Bi2Ti2O7 (C2/m), (110) surface, 5.6 Å film; PBEsol+DMFT; largest local d moment surviving at long times in the paramagnet 0.000 Bohr magnetons; maximum equal-time d-shell moment 1.221 Bohr magnetons
intermetallic La₂Rh₂Pd(100) surface (P4/mbm), 3.7 Å slab; HISS (remark: doubtful: it includes the strain energy of another functional's geometry); surface energy per unit area 1.06 J/m2
intermetallic Mg₃Zr₄(0001) surface (P6₃/m), 7.5 Å slab; GGA-PBEsol; work function 4.04 eV
Nb₆ON₅ (I4/mmm); rev-vdW-DF2; electronic DOS in a window of about ±0.4 eV centered on the Fermi energy 0.578 states/eV per atom
Ta3Nb2C2N3 (P3m1), neutral C-on-N antisite (next to 6 Nb), 40-atom cell, from the pure elements; TM (remark: doubtful: it includes the strain energy of another functional's geometry); E_form 2.08 eV
rubidium ruthenium fluoride RbRuF₆ (R-3m), (11-20) face, 7.8 Å slab; r2SCAN meta-GGA; maximum atom-resolved spin moment 1.823 Bohr magnetons
AlIn₅P₅As (Pm), neutral vacant In site (site 1 of 5), relative to the pure elements, supercell of 24 atoms; PET-MAD-S 1.6 (machine-learned potential); E_form 3.63 eV
tungsten oxide WO₃ (P6₃cm), substitutional Se on the O site (next to 1 W), substitution level 1/18; TPSS (remark: doubtful); theoretical maximum bandgap in the neighbourhood of the Fermi energy 0.880 eV; vs measured: WO3 (P21/c): band gap = 2.8 eV (n-type)